Formula; Space group; Case; Theory; Remark; Result
Li3As4O12; C2/m; -; r2SCAN+rVV10; the magnetic order is undecided; total magnetic moment per atom 0.05 Bohr magnetons per atom
Cs2NiAl4Si2; I4/mmm; -; PBEsol; -; "crystallographic density Dx 3.82 g/cc; ΔE vs. competing phases 30 meV atom⁻¹; DOS at EF 0.20 per eV per atom"
VSbO5; P21/m; -; r2SCAN+rVV10; -; cell volume per atom 11.6 Å3/atom
Pt4Cu5Zn; P4/m; (211)-oriented surface, slab: large; r2SCAN; -; "Ead of H using r²SCAN -0.62 eV; r2SCAN-calculated adsorption energy E_ads for CH3 0.46 eV; atomic hydrogen adsorption energy minus CH3 adsorption energy from the r²SCAN meta-GGA -1.08 eV"
wurtzite magnesium sulphide; P6_3mc; -; r2SCAN+rVV10; -; "modulus of rigidity 20 GPa; tensile modulus 55 GPa"
Si8C6O7; P-31m; -; r2SCAN; -; "crystallographic density Dx 2.63 g/cc; ΔE vs. competing phases 230 meV atom⁻¹; cohesive energy Ec 6.29 eV atom⁻¹"
cadmium metastannate; R3c; -; r2SCAN; -; formation energy per atom -1.63 eV atom⁻¹
ThTc4Ge2; Pnnm; (110) surface; r2SCAN; -; N2 adsorption energy ΔE_ads in the molecular state from r2SCAN -0.69 eV
Zr6Al6Sn2C9; P-3m1; -; r2SCAN+rVV10; -; formation energy per atom -0.61 eV atom⁻¹
GeNb3S6; P6_322; -; r2SCAN+rVV10; -; "average surface energy γ_avg of the Wulff particle 0.59 J/m2; fraction of the Wulff shape covered by the predominant {hkl} family 65 %; flatness of the equilibrium crystal shape 4.13; Wulff shape elongation 1; formation energy of a 5 nm nanoparticle -1.013 eV atom⁻¹"
brown phase BaNd2CuO5; -; -; r2SCAN; "4f moments left out; the magnetic order is undecided"; total magnetic moment per atom 0.11 Bohr magnetons per atom
Rb2Ni2(SO4)3; P2_13; -; r2SCAN+U; -; formation energy per atom -1.75 eV atom⁻¹
TaCo4Ga3; Pmmn; (001)-oriented surface; r2SCAN; on (001), O next to Co and Ga, H to Co; E_ads(dissociated H2O, adjacent fragments, r2SCAN) -0.15 eV
Lu7ScHf6N14; R-3; -; PBEsol; -; bulk modulus B0 232 GPa
Sc2NSe; R-3m; (11-20)-oriented surface; r2SCAN; on (11−20), N next to Sc, H to N and Sc; "NH3 dissociation barrier relative to the adsorbed molecule at the r2SCAN level 0.36 eV; energy of the NH3 dissociation transition state with the r2SCAN functional -0.82 eV"
LaCuOI2; P21/m; -; r2SCAN; -; formation energy per atom -1.92 eV atom⁻¹